DFT results

P substitutional at the In site of freestanding single-layer InSe by HSE06 (remark: such sites, shapes and spins missed their lab check) => overall spin moment when the charge is +2 0.0 μ_B, shortest P–Se bond length, charge state +2 2.27 Å, q<sub>Bader</sub>(P), charge state +2 0.21 e, overall spin moment when the charge is +1 1 μ_B, shortest P–Se bond length, charge state +1 2.28 Å, q<sub>Bader</sub>(P), charge state +1 0.08 e
aqueous-phase reaction between SiF<sub>2</sub>(SiH<sub>3</sub>)<sub>2</sub> and H<sub>2</sub>O<sub>2</sub> forming SiF<sub>2</sub>(OOH)(SiH<sub>3</sub>) and SiH<sub>4</sub>, 1 M undissociated species in pure water, implicit solvent only by ωB97M-V/SMD//B3LYP-D4 (remark: checked against only a few measurements) => ΔG of reaction (25 °C) -100.3 kJ/mol, electronic reaction energy ΔE -98.0 kJ/mol
interfacial oxygen interstitial in coincidence-matched Al<sub>3</sub>Sc(111)/Ti(0001), A = 0.87 nm² per solute, coincidence lattice of 1:4 surface meshes, azimuthal rotation 0°, Ti strained by -1.6% and -1.6% by RPBE (remark: not checked against measurements; an idealized interface, with no sites tried inside the Ti) => E<sub>seg</sub>,min (bulk interstitial reference in Al<sub>3</sub>Sc, negative = bound) -1.41 eV
NiSi in Pnma, W on Ni's site by r2SCAN => net Bader charge of tungsten 0.14 e, W site moment, m(W) 0.0 μ_B, relaxation volume ΔV<sub>rel</sub> 8.7 Å³, d<sub>min</sub>(W-Si) 2.36 Å, d<sub>min</sub>(W-Ni) 2.69 Å
amorphous oxide of In and Zn in the atomic ratio 1:5, Zn atom (neighbours O at 1.91, 1.95 and 2.02 Å; nearest metal Zn at 2.66 Å; 2.32 Å from the defect) at an O vacancy (charge +1; the missing O was bonded to 1 In and 3 Zn; nearest metals Zn at 1.3 Å, Zn at 1.7 Å, Zn at 2.3 Å, In at 2.6 Å and Zn at 3.3 Å) by LAK on r2SCAN geometries (remark: not checked against measurements; a learned potential made the glass; it may ionize in a larger cell; the isotropic part lacks core polarization; this form is never the stable one in HSE06) => A<sub>iso</sub>(⁶⁷Zn) 5.6 MHz, ⁶⁷Zn hyperfine tensor eigenvalue closest to zero 3.8 MHz, intermediate-magnitude ⁶⁷Zn A-tensor principal component 5.3 MHz, zinc-67 principal hyperfine parameter A of largest magnitude 7.8 MHz
HfO<sub>2</sub> (hafnium dioxide) in Pca2<sub>1</sub>, orthorhombic, Si dopant on a Hf site (Si<sub>Hf</sub>), minimum-energy configuration at every charge state by DD-r2SCAN (remark: the supercell may bias an open shell's anisotropy; not checked against measurements) => dΔE_f/dε for (001) in-plane biaxial strain (positive in tension), q = +1, ε<sub>F</sub> = 0 at the VBM 41 meV/%, ∂E<sub>form</sub>/∂ε for [100] uniaxial loading with free lateral relaxation, tensile strain positive, charge +1, Fermi energy at the VBM -61 meV/%
SiO<sub>2</sub> (amorphous, surface OH: 4.1 nm⁻²), band of the O-H stretch of hydrogen-bonded OH bonded to Si (one mode per cell) at the reacting site before the step O-H* + Si(nPr)(OMe)3 → O-Si(nPr)(OMe)2* + MeOH, slab model with a cell area of 1.5 nm² by PBEsol (remark: such values missed their lab check in r2SCAN+rVV10; one small patch, and a learned potential made the glass) => ν̃_harm 3359 cm^-1
molecular O<sub>2</sub> at an interstitial site in a-InGaZnO<sub>4</sub> with a reduced density of 5.53 g/cm³, site: beside a void, form at q = 0: triplet O<sub>2</sub>, metal bonds: none on either O, E<sub>C</sub> − E<sub>F</sub> = 0 eV, reference: O<sub>2</sub>(g) by HISS (remark: a learned potential made the glass; not checked against measurements, and a related check on crystals missed; without dispersion; one site in one model) => energy of formation for charge state -1 -1.13 eV
reactant complex of the gas-phase ligand exchange WH2Cp2 + AlCl3 → WH2CpCl + AlCpCl2, singlet state by r2SCAN-D4//ωB97X-D3(BJ) (remark: not checked against measurements) => relative enthalpy at 298 K (vs. separated reactants) -139.4 kJ/mol
the gas-phase dissociative electron attachment e⁻ + SiH3(SMe) → SiH3 + SMe⁻ by PBE0-D3(BJ)//ωB97X-D3(BJ) (remark: not checked against measurements) => thermodynamic threshold energy at 0 K 1.78 eV
Sr<sub>3</sub>Al<sub>2</sub>Sn<sub>2</sub> in Immm, orthorhombic, relaxed using the r2SCAN functional, a the shortest axis and c the longest by r2SCAN => ρλ along the a axis at constant λ 28.8 ×10⁻¹⁶ Ω m², product of bulk resistivity and electron mean free path for current along b, with constant mean free path 37.8 ×10⁻¹⁶ Ω m², resistivity–mean free path product for transport along c, constant-λ approximation 302 ×10⁻¹⁶ Ω m², ratio λ/⟨σ⟩ of mean free path to direction-averaged conductivity (constant λ) 46.5 ×10⁻¹⁶ Ω m²
clean Ru(0001) vs. methylated amorphous SiO<sub>2</sub> as a proxy for SiOCH, with Si-CH<sub>3</sub> and OH densities of 2.8 and 1.4 nm⁻², initial uptake of bis(cyclopentadienyl)ruthenium after the inhibitor butanal (100 Pa; a layer with a one-molecule gap in each cell wherever it stays), precursor supplied at 10 Pa by transition-state theory on rev-vdW-DF2//r2SCAN+rVV10 (no better than guessing on published processes) (remark: this method missed its lab check on sticking probabilities; first steps on ideal surfaces, not a film's selectivity; one patch of a glass that a learned potential made; the slab may have a lower form; this approach missed its lab check on selectivity; uptake on Ru(0001) may be too high; uptake on SiOCH may be too low) => log10 of the relative uptake rate on Ru(0001) versus SiOCH at 150 °C 22.7, log10 of the relative uptake rate on Ru(0001) versus SiOCH at 250 °C 18.2, log10 of the relative uptake rate on Ru(0001) versus SiOCH at 350 °C 15.0
elementary step CHC* + O* → C2* + OH* on Ir(211) by harmonic transition-state theory on optB88-vdW//rev-vdW-DF2 (remark: the same calculation in rev-vdW-DF2 missed its lab check on barriers) => log10(k<sub>f</sub>/s⁻¹) at 200 °C, per site at unit coverages -10.7, log10(k<sub>f</sub>/s⁻¹) at 300 °C, per site at unit coverages -6.5, log10(k<sub>f</sub>/s⁻¹) at 400 °C, per site at unit coverages -3.5, log10 of the site-normalized backward rate constant in s⁻¹ at unit coverages, 300 °C -2.2
4H-carborundum, Be–H complex (Be<sub>Si</sub>–H<sub>i</sub>), at the k site of the Si sublattice, magnetization 1 μB (charge state 0) and 0 μB (charge state -1), metastable geometry in charge state -1 by DD-r2SCAN => (0/-) defect level above the top of the valence band 0.44 eV, (0/-) defect level below the bottom of the conduction band 3.06 eV
AuAl<sub>2</sub> (purple gold) in Fm-3m, cubic, Al randomly substituted for Au, 17% of Au sites, equivalent to 5.8 per 100 total lattice sites by r2SCAN on PBEsol geometries => DOS at E<sub>F</sub> 0.24 states/(eV atom)
Si–Ge bond cleavage in SiH(GeH<sub>3</sub>)<sub>2</sub>-GeH<sub>3</sub> (a cluster model of SiGe) by F⁻ in aqueous solution, plus 3 explicit H2O, etchant conc. 1 M, proceeding associatively by ωB97M-V/SMD//B3LYP-D4 (remark: this method missed its lab check; no saddle was found, so a constrained structure stands in for it) => relative free energy of TS2 at 25 °C (Si-Ge cleavage, separated reactants taken as zero) 77.3 kJ/mol
self-supporting (001)-cut sheet of tetragonal anatase (I41/amd) TiO<sub>2</sub> made up of 6 layers of cations, double-sided adsorption, 6 H<sub>2</sub>O per side per (2×2) cell of 57 Å² by r2SCAN+rVV10 (remark: not checked against measurements) => σ<sub>surf</sub> along the 7.55 Å cell vector (tension-positive convention) 1.09 N/m, transverse surface stress (90° to the 7.55 Å cell axis, tensile > 0) -0.06 N/m, absolute in-plane shear surface stress parallel to the 7.55 Å cell edge 0.12 N/m
distorted form of the adsorbate-free c-TaN(100) surface, Cl atom (bonded to Si, and to Ta of the surface) of intact adsorbed SiMe3Cl, surface coverage 0.65 nm⁻² by r2SCAN on r2SCAN+rVV10 geometries (remark: the thin slab distorts; the surface is metastable, as it has a lower form; at best metastable, as a reacted form is lower) => Bader effective charge of chlorine in the ground state -0.77 e
Σ77 (8-23)[11-2] symmetric tilt grain boundary in CsCl-type RuAl by r2SCAN (remark: not checked against measurements) => work of separation 3.65 J/m2
oxygen vacancy near the a-HfO<sub>2</sub>/a-InGaZn<sub>4</sub>O<sub>7</sub> interface, 0.9 Å into the amorphous InGaZn4O7 from interface 2, total charge 0, reaction: the O vacancy + H2 → 2 H on its cations by r2SCAN + harmonic transition-state theory (remark: one path at one site in one model; more than one step, with one saddle converged; only H's modes are counted, with one too many at the saddle; no tunnelling; not checked against measurements) => forward-rate isotope ratio, H over D, at T = 125 °C 3.2, forward-rate isotope ratio, H over D, at T = 400 °C 1.9, H/D KIE for the reverse step at 125 °C 1.6, H/D KIE for the reverse step at 400 °C 1.2
hydroxylated monoclinic ZrO<sub>2</sub>(-111) with 4.5 bridging OH nm⁻², reaction C5H7O2* + H* → Hacac at a full inhibitor layer of acetylacetone (enol) (bound by Hacac + OH* → C5H7O2* + H2O; 3.0 per nm²), 1.33 nm² periodic slab model by transition-state theory on HSE06-D3(BJ)//r2SCAN+rVV10 (remark: r2SCAN+rVV10 missed its lab check on layers' densities and losses; a higher saddle may lie on the way; from a constrained structure, not a true saddle; the loss may only thin the layer; with estimated vibrations) => log10 of the net turnover frequency in s⁻¹ at 150 °C, neglecting competing reactions -19.6, log10 of the net turnover frequency in s⁻¹ at 250 °C, neglecting competing reactions -13.3, log10 of the net turnover frequency in s⁻¹ at 350 °C, neglecting competing reactions -9.0, log10 of the net turnover frequency in s⁻¹ at 450 °C, neglecting competing reactions -5.9
TiP-type HfP in P63/mmc by RPBE//rev-vdW-DF2 (remark: not checked against measurements) => formation energy from the elements (from solid Hf and black phosphorus) -1.28 eV/atom
amorphous In-Ga-Zn oxide (In:Ga:Zn = 1:1:4), Zn atom (neighbours O at 1.86, 1.96 and 2.13 Å; H at 1.67 Å; nearest metal Ga at 2.68 Å; 1.67 Å from the defect) at interstitial H (charge 0; as H on metal; nearest metals Zn at 1.7 Å, Zn at 1.7 Å, Zn at 3.3 Å, Ga at 3.4 Å and In at 3.5 Å) by HSE06 on r2SCAN geometries (remark: a learned potential made the glass; the structure isn't a minimum in HSE06; this form is never the stable one in HSE06) => N<sub>s</sub>↑ − N<sub>s</sub>↓ in the atom's PAW sphere -0.002 electrons, p-orbital spin population in the atom's PAW sphere 0.031 electrons, on-site d spin population (PAW sphere) 0.043 electrons
LaF3(0001), reaction LaH3* → La vacancy + LaH3(g) at a top La atom (originally bonded to 9 F), 1.33 nm² cell by rev-vdW-DF2//r2SCAN+rVV10 (remark: not checked against measurements) => energy to desorb the etch product 6.17 eV
gaseous TaF5(SMe2), name: (dimethyl sulfide)pentafluorotantalum by ωB97X-D3(BJ) => ZPVE 2.452 eV
NbNiB<sub>2</sub> in Pnma, orthorhombic, r²SCAN geometry, b < a < c setting by r2SCAN + Boltzmann transport with a constant mean free path (remark: this method missed its lab check; the bands' parts of the mean Hall coefficient nearly cancel, so unequal scattering could change even its sign; so anisotropic that a polycrystal's value can lie far from the mean) => Hall carrier density at 295 K from the absolute value of the average Hall coefficient 3.36 ×10²² cm⁻³, 295 K Hall mobility per nm of MFP 0.835 cm²/(V s)
NaTl-type LiCd in Fd-3m by RPBE => unit-cell parameter a 6.848 Å; vs experimental value: a = 6.687 Å (B32 (NaTl type))
Ta (tantalum metal) in Im-3m, cubic, free-standing (110) nanofilm (thickness 1.17 nm), 5 atomic layers thick, top surface covered by an ordered nitrogen overlayer at 6.5 atoms nm⁻² by RPBE on rescaled r2SCAN geometries (remark: this method missed its lab check on elements' work functions) => average work function of the top and bottom surfaces 4.55 eV
cleavage of the Ge–Si bond by aqueous HF<sub>2</sub>⁻ in the GeH<sub>2</sub>(OH)-SiH<sub>3</sub> cluster model of SiGe, adduct-free direct pathway, 1 M etchant, 3 added explicit waters by DLPNO-CCSD(T)/CBS//B3LYP-D4 plus ωB97M-V/SMD solvation (remark: this method missed its lab check) => G<sub>rel</sub> of the reactant complex (RC) at 25 °C, with the infinitely separated reactants set to zero 27.9 kJ/mol, Gibbs energy at 25 °C of transition state 1 (Ge–F formation with Ge–Si scission) with respect to the infinitely separated reactants 160.2 kJ/mol, G<sub>rel</sub> of the intermediate after bond scission and attachment of a new group to the center (25 °C, reference: separated reactants) 150.1 kJ/mol, free energy of the second transition state (2 hydrogen transfers) with respect to the isolated reactants at 25 °C 160.0 kJ/mol, Gibbs free energy of the product complex relative to the separated reactants at 25 °C -2.0 kJ/mol
α-Al2O3 in R-3c, interstitial C, net spin 1 μB at charge -1 and 0 μB at charge -2 by HISS (remark: such values missed their lab check) => photon energy of vertical emission on electron capture at charge -1, if radiative 1.07 eV, Franck-Condon photoionization energy for electron release from charge -2 5.11 eV, vertical photoluminescence energy for hole capture at charge -2 4.34 eV, vertical valence-band-to-defect transition energy, initial charge -1 8.38 eV
Ca-doped m-Hf<sub>0.5</sub>Zr<sub>0.5</sub>O<sub>2</sub> (P21/c), 3.12 cat% Ca, with 1.56% compensating O vacancies, Zr<sub>16</sub>Hf<sub>15</sub>CaO<sub>63</sub> SQS supercell, one configuration, matched to the polar phase's (001) plane at +2% biaxial strain, own lowest-energy orientation by LDA (remark: not checked against measurements) => relative energy with respect to the ferroelectric Pca2_1 film -68.9 meV per formula unit
bare Si(100), with buckled dimers (p(2×2)), C atom (bonded to O and W, and to Si of the surface) of intact adsorbed W(CO)6, coverage 0.85 per nm² by HSE06 ΔSCF on r2SCAN+rVV10 geometries (remark: its lab check passed, but had no case like this; at best metastable, as a reacted form is lower; less sure, as electrons probably drifted into a level that the hole pulls down) => binding energy E<sub>b</sub> of the carbon 1s level with respect to the vacuum level of the surface without adsorbates (calibrated to one measured line) 290.74 eV